compound, symmetry, case, method, remark, result
La2CoPdC, P4/mmm, -, r²SCAN, -, logarithmic volume derivative of the magnetic moment 2.69; bulk modulus (K) 92.2 GPa
CaEu2Cu2O6, C2/c, Mössbauer signal from 151Eu nuclei, r²SCAN, -, isomer shift (IS) at the Eu site relative to EuF3 -0.4 mm/s
Ra3Gd2MoO9, P-3m1, -, r²SCAN, -, electron occupation of the 5d subshell per gadolinium atom 1.4; mean energy of the filled gadolinium 5d states measured from the valence band edge -2.42 eV; electron occupation of the 4f subshell per gadolinium atom 7.1; mean energy of the filled gadolinium 4f states measured from the valence band edge -1.93 eV; electron occupation of the 4d subshell per molybdenum atom 3.4; mean energy of the filled molybdenum 4d states measured from the valence band edge -4.48 eV
NaAmPO4, P3m1, -, r²SCAN, -, valence band effective density of states N_v at room temperature 3.5e+21 cm^-3; separation of the two highest valence bands in the VBM spin channel 0.00 eV
MgFeGa, P4/nmm, -, r²SCAN, -, μ_Mg -0.05 μ_B; μ_Fe 2.59 μ_B; μ_Ga -0.10 μ_B
La3Rh8Bi, R3m, -, r²SCAN, -, calculated density 10.8 g/cm3
K2LaAtO6, Fm-3m, -, r²SCAN, -, average QTAIM charge of K 0.86 e; average QTAIM charge of La 2.20 e; average QTAIM charge of At 3.35 e; average QTAIM charge of O -1.21 e
Tl3Mn2Br3Cl4, Immm, -, r2SCAN+U+rVV10, -, hull distance 49 meV/atom; calculated density 5.36 g/cm3; formation energy E_f calculated with spin–orbit coupling (SOC) -1.206 eV/atom
CsGaBP2O8(OH), P2_1/c, -, r²SCAN, -, Ga quadrupolar coupling constant C_Q (absolute value) 9.05 MHz; highest NQR transition frequency for Ga 4.83 MHz; electric field gradient V_zz at H 4.39 ×10²¹ V/m²; η_Q(H) 0.06; H quadrupolar coupling constant C_Q (absolute value) 0.303 MHz; highest NQR transition frequency for H 0.232 MHz
Ba6Se3I2, C2/m, -, r2SCAN+rVV10, -, mean atomic volume 41.6 A^3/atom
aluminum selenate, Pbcn, -, r²SCAN, -, electric field gradient V_zz at Al -0.65 ×10²¹ V/m²; η_Q(Al) 0.73; Al quadrupolar coupling constant C_Q (absolute value) 2.32 MHz; highest NQR transition frequency for Al 0.641 MHz
CaNiSn3, I4mm, -, r²SCAN, -, bulk modulus B 67 GPa
Mg3Zn6Ga5, Pmmn, -, r²SCAN, -, mean atoms-in-molecules (AIM) basin volume for Mg 6.9 Å³; mean atoms-in-molecules (AIM) basin volume for Zn 17.9 Å³; mean atoms-in-molecules (AIM) basin volume for Ga 21.9 Å³
Au2PoS, Cm, -, r2SCAN+rVV10, -, imaginary part of the interband dielectric function at 3 eV 6.4; imaginary part of the interband dielectric function at 5 eV 10
KPuSn2Br8, P2/m, -, r2SCAN+rVV10, -, electron density-of-states effective mass 7.4 mₑ; effective density of states in the conduction band at room temperature 5e+20 cm^-3; splitting between the lowest CB and the next like-spin CB 0.00 eV; spin splitting between the conduction band edges 1.21 eV; hole density-of-states effective mass 16 mₑ; valence band effective density of states N_v at room temperature 1.5e+21 cm^-3
TiTa5Nb4, C2/m, -, r²SCAN, -, imaginary part of the interband dielectric function at 3 eV 17; imaginary part of the interband dielectric function at 5 eV 20
Ti5Si2C3 MAX phase, -, -, r²SCAN, -, "ħω_p (intraband, unscreened) 4.13 eV; smallest eigenvalue of the unscreened plasma frequency tensor 2.79 eV; lowest plasmon energy ħω_pl 20.61 eV; percentage of solar radiation absorbed by an opaque slab 47 %; visible light transmittance of a 10 nm film 24 %; bandwidth of hyperbolic dispersion 0.00 eV"
KMgP3O9, R3, -, r²SCAN, -, Mg quadrupolar coupling constant C_Q (absolute value) 0.838 MHz; highest NQR transition frequency for Mg 0.251 MHz; electric field gradient V_zz at P -8.33 ×10²¹ V/m²; η_Q(P) 0.45
Ce2Ni7P4, Pmn21, -, r²SCAN, -, elastic constant C44 58.2 GPa; elastic constant C55 77.9 GPa; elastic constant C66 71.4 GPa
Ca3RhAg2, Cmmm, -, r²SCAN, -, PDOS(E_F) of calcium 3d orbitals per eV per atom of Ca 0.31; PDOS(E_F) of rhodium 4d orbitals per eV per atom of Rh 0.42; PDOS(E_F) of silver 4d orbitals per eV per atom of Ag 0.023
Ca3Ni4B4N3, I4/mmm, -, r²SCAN, -, R(450 nm) 40 %; R(550 nm) 48 %; R(633 nm) 48 %; R(650 nm) 48 %
Ba3Pu2MoO9, P2/m, -, r²SCAN, -, density of states at the Fermi energy including spin-orbit interaction 0.20 per eV per atom
LaMgNi2, P6_3/mmc, -, r²SCAN, -, unscreened plasma frequency 3.28 eV; Fermi velocity v_F (rms) 3.89 ×10⁵ m/s; ρ_0 × λ 18.3 ×10⁻¹⁶ Ω m²; lowest plasma frequency ω_p 2.92 eV; Drude plasma energy (maximum over directions) 3.44 eV; ρλ product along the best axis 17.4 ×10⁻¹⁶ Ω m²
Na4Sn3S8, C2/c, -, r²SCAN, -, "m*_h,b 3.8 mₑ; effective hole mass along a direction tilted 20° from the normal to the b–c plane 6.2 mₑ; hole mass 20° off the c-axis 17 mₑ"
γ-sodium aluminate, -, -, r²SCAN, -, r2SCAN gap without SOC 4.42 eV
SrAg2NpCl8, P-1, -, r2SCAN+rVV10, -, electron density-of-states effective mass 11 mₑ; effective density of states in the conduction band at room temperature 8.7e+20 cm^-3; splitting between the lowest CB and the next like-spin CB 0.08 eV; spin splitting between the conduction band edges 0.57 eV; effective mass of holes 4.5 mₑ; hole density-of-states effective mass 5.5 mₑ
C18H18Cl2N2, P2_1/c, -, r2SCAN+rVV10, -, calculated energy gap 2.57 eV
Nb3V2Mo, Cmmm, -, r²SCAN, -, electron occupation of the 4d subshell per niobium atom 4.3; centroid of the occupied Nb 4d PDOS (E_F = 0) -1.98 eV; electron occupation of the 3d subshell per vanadium atom 3.8; centroid of the occupied V 3d PDOS (E_F = 0) -1.44 eV; electron occupation of the 4d subshell per molybdenum atom 5.3; centroid of the occupied Mo 4d PDOS (E_F = 0) -2.06 eV
Li2MgZnCl6, R3, -, r²SCAN, -, in-plane electron effective mass m*_ab 0.68 mₑ; electron effective mass along c 0.57 mₑ
LiCrHfSe4, P2/m, -, r²SCAN, -, mean atomic volume 22.2 A^3/atom
Ni3Sb, Pm-3m, 121Sb Mössbauer spectrum, r²SCAN, -, isomer shift (IS) at the Sb site relative to InSb 3.09 mm/s; eQV_zz(Sb) 0.00 mm/s
MnRhSn, P63/mmc, -, r²SCAN, "metallic, and in good metals electrons carry most of the heat", "B/G 3.55; longitudinal elastic wave velocity (v_l) 4.58 km/s; transverse acoustic velocity 2.07 km/s; average speed of sound 2.34 km/s; Debye temperature (Θ_D) 272 K; κ_ph,min 0.75 W/(m K)"